Computed values

- Nb₂Ni intermetallic (space group I4/mcm), +2.4% biaxial strain in the (100) plane: r²SCAN lattice constant c 4.973 Å, density 8.502 g/cm³, mean distance to the nearest neighbour 2.576 Å, shortest distance from Ni to its first shell of neighbours 2.487 Å, longest distance from Ni to its first shell of neighbours 2.672 Å, strain normal to the (100) plane -2.542 %
- hexagonal barium bromide: QSGW calculated smallest direct gap 6.629 eV
- rhombohedral nickel carbide, +1% biaxial strain in the (10-10) plane: SG4 volume 9.6 Å³/atom
- CuSbTe (space group C2/c): PET-OMat-S (machine-learned potential) shear modulus (Hill average) 18.44 GPa, Young's modulus (Hill average) 46.12 GPa, Poisson's ratio (Hill average) 0.251, longitudinal speed of sound in a polycrystal 2.842 km/s, transverse speed of sound in a polycrystal 1.639 km/s, elastic Debye temperature 184.7 K
- silver gallium telluride (AgGaTe₂) (space group R3m): HSE density of states within about 0.2 eV of the Fermi level 0.117 states/eV per atom
- Rb₂LuGaCl₆ (rubidium lutetium gallium chloride) (space group R3̄): LDA (remark: doubtful) hole mass (harmonic mean over directions) 0.796 m_e
- GeP₄SnZn₂ (space group I4̄): MS-B86bl (remark: doubtful: it includes the strain energy of another functional's geometry) formation energy -0.17 eV/atom
- LiLa2AuO2Te2 (space group P-4m2), +1.5% biaxial strain in the (001) plane, other dimensions held: WC calculated band gap 1.16 eV